Calculated properties

| Formula | Space group | Case | Theory | Remark | Surface formation energy [J m-2] |
|---|---|---|---|---|---|
| TiVO4 | Imm2 | (010)-oriented surface, 7.5 Å film | CHGNet 0.3.0 (machine-learned potential) | - | 0.38 |
| Ba2Sr7 | P-3m1 | (0001)-oriented surface, 12.3 Å film | r²SCAN | - | 0.44 |
| SnGe2Se2Te | Cmc21 | (110)-oriented surface, 17.1 Å film | GGA-PBEsol | - | 0.15 |
| ScTiCu4Al2 | I41/amd | (110)-oriented surface, 6.4 Å film | GGA-PBEsol | - | 1.84 |
| BaAg2GaSn | P4/nmm | (100)-oriented surface, 11.8 Å film | GGA-PBEsol | - | 0.76 |
| Y3PTe2 | P-3m1 | (10-10) surface, 10.7 Å film | HSE06 | doubtful: it includes the strain energy of another functional's geometry | 1.05 |
| BaZnOS (barium zinc oxysulfide) | Pca21 | (100)-oriented surface, 15.6 Å film | vdW-DF3-opt1 | doubtful: it includes the strain energy of another functional's geometry | 0.49 |
| YTi2Co2 | I4/mmm | (100)-oriented surface, 8.2 Å film | LDA | doubtful: it includes the strain energy of another functional's geometry | 2.22 |
| Sc4RhPd2Ga | R-3m | (10-10)-oriented surface, 4.0 Å film | HSE06 | doubtful: it includes the strain energy of another functional's geometry | 1.49 |
| In8Sn3 | C2/m | (110)-oriented surface, 13.0 Å film | r2SCAN+D3(BJ)-ATM | doubtful: it includes the strain energy of another functional's geometry | 0.49 |
| La3Pd2NiSn3 | P-62m | (10-10)-oriented surface, 6.6 Å film | GGA-PBEsol | - | 1.21 |
| Pd3In2As | Cmc21 | (100)-oriented surface, 17.4 Å film | BEEF-vdW | doubtful: it includes the strain energy of another functional's geometry | 0.81 |
| TaWMo2 | P4/mmm | (110) surface, 9.0 Å film | HSE06 | doubtful: it includes the strain energy of another functional's geometry | 3.30 |
| BaMgPt2Al | I-4m2 | (100) surface, 6.4 Å film | PET-OMAD-S (machine-learned potential) | - | 0.98 |
| V5WRu4 | P4/mmm | (110) surface, 8.5 Å film | r2SCAN+SOC | doubtful: it includes the strain energy of another functional's geometry | 2.73 |
| PbSe | P63/mmc | (10-10) surface, 10.9 Å film | HSE12+SOC | doubtful: it includes the strain energy of another functional's geometry | 0.25 |